alpha-quartz SiO2 (P3221), pair made of Zr replacing Si and an O self-interstitial (Zr_Si–O_i), charge 0, C1 symmetry, atom: the defect's O, with 1 O and 1 Zr as neighbours | DFT-r2SCAN | ∠O–O–Zr 73 °